First-principles data

crystal	symmetry	system	functional	remark	result
alpha-Al2O3	-	nitrogen-nitrogen pair (N_O–N_O), charge +1, spin 1/2, about C1 symmetry, nucleus: Al with 4 O at 1.76 to 2.22 Å and 2 N at 1.86 to 2.05 Å, 2.05 Å from the atom with the most spin	r2SCAN on HSE06 geometries	the sign means little, as η is near 1	quadrupole coupling eQVzz/h of ²⁷Al 8.15 MHz
wurtzite AlN	P63mc	O on N's site next to a vacancy of N, charge -1, spin 1/2, about Cs symmetry, nucleus: Al with 3 N at 1.91 to 1.95 Å, 2.65 Å from the atom with the most spin, mean of 2 alike	PBEsol on HSE06 geometries	-	quadrupole coupling eQVzz/h of ²⁷Al 5.35 MHz; net spin on the atom (in its Voronoi cell) 0.185 electrons